Calculated properties

Calculations on GeSiC2 (space group P3m1) (P3m1 order with 12% unlike pairs) with LAK (remark: doubtful: it includes the strain energy of another functional's geometry) yield a formation energy from the elements of 0.07 eV/atom.

Calculations on Ga3N2P (space group P3m1) with DFT (PBEsol) yield a formation energy from the elements of -0.32 eV/atom.

Calculations on AgTe (space group F-43m) with MACE-MPA-0 (machine-learned potential) yield a formation energy from the elements of 0.04 eV/atom.

Calculations on InB2N2P (space group Cm) with DFT (PBEsol) yield a formation energy from the elements of -0.18 eV/atom.

Calculations on ZnCdS2 (space group P3m1) with PBEsol+D3(BJ) yield a formation energy from the elements of -0.74 eV/atom.

With DFT (PBEsol), we obtain for NbTi2N3 (space group P-3m1) (remark: doubtful: it includes the strain energy of another functional's geometry) a formation energy from the elements of -1.71 eV/atom.

Calculations on MoW2Si6 (space group C2/m) with SevenNet-l3i5 (machine-learned potential) yield a formation energy from the elements of -0.42 eV/atom.

With DFT (PBEsol), we obtain for MoTi3N2 (space group Pc) a formation energy from the elements of -1.24 eV/atom.

Calculations on BiSbS2 (space group P3m1) with r2SCAN+rVV10 (remark: doubtful: it includes the strain energy of another functional's geometry) yield a formation energy from the elements of -0.27 eV/atom.

With PBE+U, we obtain for MnK2RbF5 (space group P4/mbm) a formation energy from the elements of -2.87 eV/atom.

Calculations on ZnMg5O6 (space group C2/m) with DFT (PBE) yield a formation energy from the elements of -2.49 eV/atom.

With MACE-MPA-0 (machine-learned potential), we obtain for Ni4GeSi (space group R-3m) a formation energy from the elements of -0.29 eV/atom.

With SevenNet-0 (machine-learned potential), we obtain for Cs3CoBr5 (space group I4/mcm) a formation energy from the elements of -1.46 eV/atom.

Calculations on ZnLu2O4 (space group I4/mmm) with revPBE+D3(BJ) (remark: doubtful: it includes the strain energy of another functional's geometry) yield a formation energy from the elements of -2.53 eV/atom.

With revPBE, we obtain for Sn2Cu3Ag3 (space group Pm) (remark: doubtful: it includes the strain energy of another functional's geometry) a formation energy from the elements of 0.12 eV/atom.

Calculations on Ba2ZrFeO6 (space group Fm-3m) with DFT (PBE) yield a formation energy from the elements of -2.56 eV/atom.